Simulation summary

MgHg3Se4 (space group #121); HSE06; calculated direct band gap: 0.78 eV; calculated SOC-corrected band gap: 0.66 eV; calculated smallest direct gap including spin–orbit coupling (SOC): 0.66 eV
Mg2Rh3Ga (space group Cmmm); r2SCAN; shortest Rh–Ga distance: 2.56 Å; shortest Mg–Rh distance: 2.65 Å
NbHTeS (space group #160); r2SCAN+rVV10; normalized first moment of the occupied Te 5p projected density of states about the VBM: -2.60 eV; 3p orbital population per S atom (occupied states): 4.4; normalized first moment of the occupied S 3p projected density of states about the VBM: -3.00 eV
W6Fe6C (space group #227); r2SCAN; E_f: 0.05 eV/atom
La5Zn (space group #123); r2SCAN; absorption cross section per unit volume of a small sphere in water from 400 to 700 nm: 15 μm²/μm³; absorption cross section per unit volume of a small sphere in water from 700 to 1350 nm: 3.9 μm²/μm³
KMnHP3O10 (space group #2); r2SCAN+U; E_f: -2.31 eV/atom
elpasolite Cs2NaScBr6 (space group Fm-3m); HSE06; calculated band-gap energy: 4.54 eV
V5Zn2Ga2 (space group #12); r2SCAN; mean atoms-in-molecules (AIM) charge on V: 0.46 e; mean atoms-in-molecules (AIM) charge on Zn: -0.40 e; mean atoms-in-molecules (AIM) charge on Ga: -0.74 e
Ba2Pd6SnP (space group #166); r2SCAN; imaginary part of the interband dielectric function at 3 eV: 9.4; imaginary part of the interband dielectric function at 5 eV: 4.6
K2Zr(PO4)2 (space group #147); r2SCAN; E_f: -2.82 eV/atom
V4Mn5Ga (space group #123); r2SCAN; unscreened plasma frequency: 2.96 eV; rms band velocity at the Fermi level: 3.71 ×10⁵ m/s; λ × ρ_0: 24.6 ×10⁻¹⁶ Ω m²; lowest plasma frequency ω_p: 0.16 eV; largest intraband plasma frequency: 3.62 eV; ρ × λ (best axis): 16.4 ×10⁻¹⁶ Ω m²
MgIrBi (space group #216); r2SCAN; imaginary part of the interband dielectric function at 3 eV: 9.2; imaginary part of the interband dielectric function at 5 eV: 4.8
Fe5Pd2Pt5 (space group C2/m); r2SCAN; shortest Fe–Pt distance: 2.57 Å; shortest Fe–Pd distance: 2.63 Å
Sc6Ga5Al (space group #71); r2SCAN; shortest Sc–Ga distance: 2.86 Å; shortest Sc–Al distance: 2.92 Å
Tl3Ba2NpTe6 (space group #12); r2SCAN+rVV10; mean atoms-in-molecules (AIM) charge on Tl: 0.47 e; mean atoms-in-molecules (AIM) charge on Ba: 1.39 e; mean atoms-in-molecules (AIM) charge on Np: 1.68 e; mean atoms-in-molecules (AIM) charge on Te: -0.98 e
Rb3LiPa2Te6 (space group #12); HSE06; calculated direct band gap: 2.47 eV